nickel diphosphide (Pbca); r²SCAN; density: 4.90 g/cm³; energy above competing phases: -55 meV/atom; cohesive energy: 4.24 eV/atom; states at Fermi level: 0.05 per eV per atom; vs measured: NiP2 (C2/c): density = 4.576 g/cm³ (x-ray)
Ag2Nb3O7F3 (Cc); r2SCAN+rVV10; density: 5.48 g/cm³; energy above competing phases: 16 meV/atom; cohesive energy: 5.79 eV/atom
Au-Al-Bi compound Au2Al3Bi (R-3m); r²SCAN; density: 8.95 g/cm³; cohesive energy: 3.67 eV/atom; states at Fermi level: 0.312 per eV per atom
Ba2TeSe5 (Cmm2); r²SCAN; density: 5.56 g/cm³; energy above competing phases: 8 meV/atom; cohesive energy: 3.62 eV/atom
Ta2CN (P63/mmc); r²SCAN; density: 14.75 g/cm³; energy above competing phases: 68 meV/atom; cohesive energy: 8.03 eV/atom; states at Fermi level: 0.39 per eV per atom
LiYO2 (Pnma); r²SCAN; density: 4.29 g/cm³; energy above competing phases: -11 meV/atom; cohesive energy: 6.02 eV/atom; vs measured: LiYO2 (phase not stated): density = 4.12 g/cm³
SrBi2O4 (strontium bismuth oxide) (C2/c); r2SCAN+U; density: 7.00 g/cm³; energy above competing phases: -23 meV/atom; vs measured: SrBi2O4 (C2/m): density = 7.392 g/cm³ (from XRD lattice parameters)
Ni-Cu-Zn compound Ni2CuZn (P4/mmm); r²SCAN; density: 9.08 g/cm³; energy above competing phases: 25 meV/atom; cohesive energy: 3.77 eV/atom; states at Fermi level: 0.65 per eV per atom
Mg3W2O10 (magnesium tungsten oxide) (P42/mnm); r2SCAN+U; density: 5.96 g/cm³; energy above competing phases: 182 meV/atom
vanadium(II) sulfide (C2/m); r2SCAN+rVV10; density: 4.35 g/cm³; energy above competing phases: 99 meV/atom; cohesive energy: 5.24 eV/atom; vs measured: VS (phase not stated): density = 4.89 g/cm³
DySbTe (P4/nmm); r²SCAN; density: 8.13 g/cm³; energy above competing phases: -44 meV/atom; states at Fermi level: 0.17 per eV per atom
Ba3Ta2VO9 (barium tantalum vanadium oxide) (P-3m1); r²SCAN; density: 7.87 g/cm³; energy above competing phases: -42 meV/atom; cohesive energy: 6.72 eV/atom
GeSiP2 (R3m); r²SCAN; density: 3.04 g/cm³; energy above competing phases: 29 meV/atom; cohesive energy: 3.92 eV/atom
Zn-Al compound Zn13Al3 (P-6m2); r2SCAN+rVV10; density: 6.63 g/cm³; energy above competing phases: 58 meV/atom; cohesive energy: 2.01 eV/atom; states at Fermi level: 0.32 per eV per atom
Sc3IrMo4O16 (Immm); r2SCAN+U; density: 5.84 g/cm³
LiPd2GaSe4 (P4/nmm); r²SCAN; density: 5.61 g/cm³; energy above competing phases: 101 meV/atom; cohesive energy: 3.46 eV/atom
NaY2S3 (sodium yttrium sulfide) (P63/mmc); r²SCAN; density: 3.69 g/cm³; energy above competing phases: 28 meV/atom; cohesive energy: 5.19 eV/atom; states at Fermi level: 0.22 per eV per atom
LiAlC (lithium aluminum carbide) (Pnma); r²SCAN; density: 2.55 g/cm³; energy above competing phases: -60 meV/atom; cohesive energy: 4.50 eV/atom
MgZrN2 (I41/amd); PBEsol; density: 5.28 g/cm³; energy above competing phases: -77 meV/atom
LiAl3P2Te2 (P-4m2); r2SCAN+rVV10; density: 3.44 g/cm³; energy above competing phases: 44 meV/atom; cohesive energy: 3.85 eV/atom
CaMg2AsP (P21/c); r²SCAN; density: 2.89 g/cm³; energy above competing phases: 3 meV/atom; cohesive energy: 3.50 eV/atom
CuBe2GaTe4 (copper beryllium gallium telluride) (I-4); r²SCAN; density: 5.52 g/cm³; energy above competing phases: 14 meV/atom; cohesive energy: 3.32 eV/atom
AgGaP2S6 (C2); r2SCAN+rVV10; density: 3.49 g/cm³; energy above competing phases: 18 meV/atom; cohesive energy: 3.57 eV/atom
dialuminium titanium pentaoxide (C2/c); r²SCAN; density: 4.02 g/cm³; energy above competing phases: 56 meV/atom; cohesive energy: 6.52 eV/atom; vs measured: Al2TiO5 (Cmcm): density = 3.68 g/cm³ (theoretical full density)